formula, space group, system, theory, remark, density of electronic states g(E) within roughly 0.2 eV on either side of the Fermi level [states/eV per atom]
tantalum niobium vanadium nitride TaNbVN3, P3m1, +3% axial strain in the [0001] direction, GGA-PBEsol, doubtful, 0.088